Computed values

gaseous SnMe3(Me-amd)⁺, doublet, cation of: (N,N'-dimethylacetamidinato)trimethyltin by ωB97X-D3(BJ) -> Hirshfeld spin population on the N,N'-dimethylacetamidinato ligand 0.98